First-principles data

amorphous phase of InGaZnO₄ (270 K/ps quench), Zn atom (bonded to 4 O; 3.01 Å from the defect) at interstitial H (charge -1; as a hydroxyl; nearest metals Zn at 2.4 Å, Zn at 2.4 Å, In at 2.5 Å, Ga at 2.6 Å and In at 2.6 Å) by r²SCAN (remark: not checked against measurements; a learned potential made the glass; metals trap two of the electrons, and in HSE06 such forms are almost never as stable as charge +1; without the cell's charged background, about 0.2 eV higher per unit of positive charge; with the core hole its sign may differ) => Zn 1s binding energy shift in the initial-state approximation, relative to the Zn mean in the pristine film 0.01 eV, Zn 1s binding energy shift in the initial-state approximation, relative to the same atom without the defect -0.07 eV